[r²SCAN] Ag₂InGaO₄ (silver indium gallium oxide) (C2/m): shear modulus = 39 GPa, Young's modulus = 106 GPa
[r²SCAN] WC-type SeZr (P-6m2): formation energy = -1.55 eV/atom
[r²SCAN+rVV10] AlSnF5 (Immm), (011) surface: surface energy = 0.10 J/m2
[r²SCAN] intermetallic Fe₂Ni₇(2-1-12) surface (P-31m): work function = 4.62 eV
[r²SCAN] Ni₂TiO₄ (nickel titanium oxide) (Cmmm): magnetic moment = 0.00 μB/atom
[r²SCAN] intermetallic TcIr₄(121) surface (I4/m): surface energy = 2.59 J/m2
[r²SCAN] intermetallic YSc₂Pd₃ (P4/mmm): formation energy = -0.90 eV/atom
[G₀W₀@r²SCAN] Mg2CdO3 (P-3m1), start: r²SCAN: least direct gap by G0W0 from r2SCAN = 4.53 eV, excess of the least direct gap over the band gap by G0W0 from r2SCAN = 0.12 eV